1. monoclinic hafnium oxide (P21/c), aluminum on the hafnium site complexed with niobium on the hafnium site, energetically preferred configuration in each charge state: HSE06 hybrid DFT (remark: the supercell may bias an open shell's anisotropy; its two charges lie on unlike sites or axes; not checked against measurements) thermodynamic transition level ε(0/-1) relative to the valence band maximum at a hydrostatic volumetric strain of -1.5% 4.160 eV, thermodynamic transition level ε(0/-1) relative to the valence band maximum at a hydrostatic volumetric strain of +1.5% 4.069 eV, ε(0/-1) − E_VBM at -2% biaxial (001) strain 4.260 eV, ε(0/-1) − E_VBM at +2% biaxial (001) strain 4.035 eV, ε(0/-1) − E_VBM under [100] uniaxial stress at -1% strain 4.164 eV, ε(0/-1) − E_VBM under [100] uniaxial stress at +1% strain 4.047 eV
2. defect complex of C_O and H near the interface of amorphous HfO2 on amorphous In3GaZn2O8, 2.5 Å into the a-In3GaZn2O8 from interface 1: HSE06 hybrid DFT (remark: one site in one model; a metastable level; the glass itself may hold the carrier; this method missed its lab check) thermodynamic transition level ε(0/-1) relative to the valence band maximum of amorphous In3GaZn2O8 1.67 eV
3. quartz-type germanium dioxide, aluminum on the germanium site complexed with phosphorus on the germanium site, charge +1, spin 1/2, about C1 symmetry, nucleus: O with 1 Ge at 1.83 Å and 1 Al at 1.85 Å, with the most spin: PBEsol on HSE06 geometries (remark: HSE06, which gave the structure, may spread the hole too far) isotropic ¹⁷O hyperfine constant A_iso -19.1 MHz, ¹⁷O anisotropic hfi parameter (A∥ − a)/2 -79.6 MHz, quadrupolar coupling constant χ of oxygen-17 -6.26 MHz, integrated spin magnetization in the atom's Voronoi volume 0.539 electrons
4. initially bare Si0.5Ge0.5(100)-p(2×2) with buckled dimers after adsorption of 6.5 O per nm², reaction H2O(g) → O(surface) + H2(g), 1.23 nm² supercell: r2SCAN+rVV10 (remark: this method missed its lab check on metals; a rebuilt layer, which a real surface needn't reach; one random arrangement of the alloy) coverage-averaged reaction energy, 0 → this coverage -1.70 eV
5. AlMe2(OiPr) adsorbed on bare β-Si3N4(0001), associative (non-dissociative) adsorption at 0.67 nm⁻²: r2SCAN+rVV10 (remark: the surface is metastable, as it has a lower form; at best metastable, as a reacted form is lower in r2SCAN+rVV10) deformation energy of the substrate 1.10 eV, adsorbate distortion energy 4.25 eV, interaction energy of the deformed adsorbate and surface -10.75 eV, nonlocal dispersion contribution to the adsorption energy -0.56 eV
6. RuAl (Pm-3m), kink in the step along [1-11] on the (110) surface, unreconstructed, from the vicinal (10 7 -2) surface with kinks 12.0 Å apart and terraces 8.9 Å wide, the sort of kink that has 0.5 more Al atoms than the crystal and its terraces would have: DFT (PBEsol) (remark: may include a rearrangement that the flat terrace's cell can't make) decrease in kink formation energy upon structural relaxation -30 meV
7. silicon monovacancy near the interface of SiO2 with the (111) face of silicon, 4.0 Å past interface 1 into silicon, position bonded to 4 Si, electron chemical potential at the Si VBM, atomic chemical potential from Si: HSE06 hybrid DFT (remark: one site in one model; a nearby site is lower; a lower state of another sort isn't counted; not checked against measurements) ΔEf, charge state +2 4.55 eV, ΔEf, charge state +1 4.22 eV, ΔEf, charge state -1 4.89 eV, ΔEf, charge state -2 6.04 eV
8. one H2 molecule on free-standing pristine monolayer 1H-MoS2: r2SCAN+rVV10 (remark: the gas bonds to the opening on its way, and may stay there; the molecule splits and forms again on the way) ΔZPE at the permeation transition state relative to the gas phase 0.039 eV
9. cubic indium oxide, tellurium on the oxygen site, M_tot = 0 μ_B at q = +6, M_tot = 1 μ_B at q = +5, metastable state at q = +6: DD-r2SCAN (remark: it has rearranged away from the named sites; a lower state was found; one charge is never the lowest (negative U); an unsure charge correction; one vibration describes it poorly; the host also self-traps holes; from an extrapolated curve; such barriers missed their lab check, and real ones can be far lower) Marcus barrier for hole capture in charge state +5 0.01 eV
10. a-InGaZnO (In:Ga:Zn = 3:2:1), O atom (bonded to 2 In, 1 Ga and 1 Zn; 3.57 Å from the defect) at interstitial H (charge +1; as a hydroxyl; nearest metals Ga at 2.4 Å, Zn at 2.7 Å, In at 2.7 Å, Ga at 2.8 Å and In at 3.2 Å): r2SCAN meta-GGA (remark: not checked against measurements; a learned potential made the glass; without the cell's charged background, about 0.2 eV higher per unit of positive charge; with the core hole its sign may differ) initial-state oxygen 1s core-electron binding energy minus its mean value in the film without defects -0.16 eV, initial-state ΔBE(O 1s) vs. the same atom without the defect -0.05 eV
11. P42/nmc tetragonal HfO2 containing 12.5% titanium on the metal sites, in-plane cell vectors of the polar phase's (111) plane scaled by -2% biaxial strain, own orientation of lowest energy, one special quasi-random Hf28Ti4O64 cell: r2SCAN+rVV10 (remark: the tetragonal cell is distorted, and is tetragonal only on average) cell volume normalised by the number of cation sites 32.74 Å³, mean in-plane stress (tensile positive) -2.3 GPa
12. bare Ga2O3(010) in its β phase, ordered monolayer of the carboxylic acid C5H10O2 (R-COOH → RCOO* + H*, R = butyl, H* on a surface anion): rev-vdW-DF2 (remark: this kind of calculation missed its lab check) grafting density σ with minimum energy per molecule (σ = 1.46, 2.91 or 4.37) 1.46 molecules/nm²
13. HF-induced Si–Si bond scission in the silicon model cluster SiH(SiH3)2–SiH3 in the aqueous phase, 6 additional explicit H₂O, etchant at 1 mol L⁻¹, alternative pathway (associative) rather than the lowest found: LC-ωPBE-D3(BJ)/SMD//B3LYP-D4 (remark: this method missed its lab check) Gibbs energy of activation at 25 °C taken as the largest increase from the reactants or any preceding minimum 137.8 kJ/mol
14. amorphous ternary oxide containing gallium and zinc in a mole ratio of 1 to 5, O atom (bonded to 4 Zn at 1.94 to 2.01 Å), defect-free, melt-quenched sample 6: r2SCAN with semicore states (remark: such values missed their lab check; a learned potential made the glass) ¹⁷O quadrupolar coupling constant C_Q -1.88 MHz
15. monoclinic zirconia, tantalum interstitial defect: DD-RSH-CAM (remark: a lower state may be missing; spin-orbit coupling matters here, and is left out; less sure for a partly filled d or f shell; this method missed its lab check) (0/+) thermodynamic transition level above the valence band edge 5.21 eV, (0/+) thermodynamic transition level below the conduction band edge 1.12 eV
16. unpassivated Rh(111) surface, reaction TaCl5 → TaCl4* + Cl* (dissociative adsorption), 0.99 nm² supercell: RPBE//r2SCAN+rVV10 (remark: r2SCAN+rVV10 missed its lab check on barriers; its electronic state is in doubt; r2SCAN+rVV10's magnetism here may be an artefact) surface reaction barrier from the adsorbed reactant, E_act 0.02 eV, transition-state energy relative to the separated reactants -0.63 eV, reverse barrier 0.38 eV
17. amorphous SiBCN with 8% H (modelled as Si28B24N54C8H10), reaction B-C + HBr → B-Br + H-C of one molecule with one B-C bond, at one 1.61 Å bond picked for a low transition state and for a low product, with the attacked B bonded to 2 N and 1 C, and the leaving C to 4 B at angles of 109°, 111° and 118° to the bond, in the product: r2SCAN+rVV10 (remark: the glass is a bond-switching model) net Bader charge of the boron atom under attack 2.12 e, Bader effective charge of the departing C atom -1.93 e, Bader charge on the Br atom of the molecule -0.61 e, partial charge (Bader) on the transferred H 0.01 e
18. tantalum nitride (Fm-3m), substrate-free layer, 1.32 nm thick, parallel to the (100) plane, 6-layer slab at 300 K, current in the [001] direction: PBEsol + non-self-consistent spin-orbit coupling on rescaled r2SCAN geometries (remark: not checked against measurements) ballistic conductance per unit width at E − EF = -0.2 eV 17.3 G₀/nm, ballistic conductance per unit width at E − EF = -0.1 eV 16.9 G₀/nm, ballistic conductance per unit width at E − EF = +0.1 eV 16.8 G₀/nm, ballistic conductance per unit width at E − EF = +0.2 eV 16.7 G₀/nm
19. clean GaSb (110) facet, reaction SiH4(g) → SiH3* + H* (dissociative adsorption; SiH3 goes to the Ga atom and H to the Sb atom) at two bonded surface atoms (bare Ga and bare Sb), 1.58 nm² supercell: r2SCAN+rVV10 Bader charge of the reacting Sb atom at the transition state -0.16 e, Bader charge of the reacting Ga atom at the transition state 0.34 e, Bader charge of the reacting Si atom at the transition state 2.09 e, Bader charge of the reacting H atom at the transition state -0.31 e
20. molybdenum disilicide (I4/mmm), gallium diffusion by exchange with a vacancy, substituting for Si, as a complex with a vacant Si site: optB86b-vdW on r2SCAN geometries (remark: not checked against measurements; activation energies built on it missed their lab check) activation energy for migration within the (001) plane 0.56 eV, upper limit on the migration energy for diffusion in all three dimensions 1.19 eV, highest saddle-point energy for solute jumps, relative to the most stable solute–vacancy pair 0.31 eV
21. Mg substituting for Si at the coincidence interface of tetragonal WSi2(110) with Ti-terminated TiN(111), substituting on the most compressed Si site, one solute atom per 0.71 nm², matched at 4:9 surface cells, rotated by 0.2°, TiN strained by 1.2% and 0.4%: r2SCAN meta-GGA (remark: not checked against measurements; an idealized interface, with no sites tried inside the TiN) segregation energy relative to a substitutional site in bulk WSi2 (negative = favorable segregation) 0.61 eV
22. antipolar o-Hf0.5Zr0.5O2 (Pbca) with 6.25% of cation sites occupied by Mg and 12.5% by Nb, zero stress, one Hf13Zr13Nb4Mg2O64 special quasirandom structure (SQS): r2SCAN+rVV10 (remark: not checked against measurements) ΔE relative to the polar Pca2_1 phase -11.3 meV per formula unit
23. gallium nitride, beryllium on the gallium site complexed with the gallium vacancy, charge -2, spin 1, about C1 symmetry, nucleus: Ga with 4 N at 1.92 to 1.99 Å, 3.74 Å from the atom with the most spin: r2SCAN on HSE06 geometries (remark: the isotropic part lacks core polarization; in a test radical the isotropic part was over 25% off the all-electron value) Fermi contact term for ⁶⁹Ga -49.0 MHz, ⁶⁹Ga anisotropic hyperfine parameter b (A∥ = a + 2b) 0.47 MHz
24. uncovered (111) face of iridium, band of the C-H stretch of CH bonded to two C, Ir and Ru (one mode per cell) at the reacting site after the step Ru(EtCp)2 → C14H17Ru* + H* (Ru(EtCp)2 dissociates at a C-H bond of an ethyl's CH3), 1.0 nm² surface cell: DFT (PBEsol) (remark: not checked against measurements; the product may have lower forms) IR intensity per cell with the field normal to the surface 6.2 km/mol